DFT results

We ran r2SCAN on LiNiP (P4/nmm) and found that its mean atomic volume is 13.2 Å^3/atom.

We ran r2SCAN on LiMgPtAs (F-43m) and found that its mean atomic volume is 15.2 Å^3/atom.